Simulation summary

compound, system, theory, remark, result
partially F-terminated AlN(0001) (three F to every four top Al atoms), "surface Al atom (bonded to 3 N, and to O of the adsorbate; 1.8 Å below the adsorbate-free surface's top heavy atom) beside intact adsorbed H2O, θ = 1.00 nm⁻²", r2SCAN ΔSCF on r2SCAN+rVV10 geometries, "its lab check passed, but had no case like this; the slab has an unscreened polarization field; the slab's own field lowers the top's lines by roughly 0.55 eV against the substrate's; its calibration, in a metal, may not carry over; a bond of the surface opens", "core-level Al 2p3/2 binding energy (from the vacuum level of the adsorbate-free surface, calibrated to one measured line) 80.33 eV"
a single Pb adatom on monolayer 1T-HfS2, -, rev-vdW-DF2, the same calculation in r2SCAN+rVV10 missed its lab check on metal adatoms, adsorption energy from the free atom (negative if bound) -2.246 eV